Computed values

- ZrMn4Al8 (space group No. 139), at 2 GPa: vdW-DF-cx density of states within about 0.4 eV of the Fermi level 0.653 states/eV per atom
- MnFePtCo (space group No. 47), +1% biaxial strain in the (100) plane: PBE density of states within about 0.4 eV of the Fermi level 1.179 states/eV per atom, largest spin moment on one atom 3.070 μB, energy relative to the unstrained cell 1.652 meV/atom, mean in-plane stress, positive in tension 2.156 GPa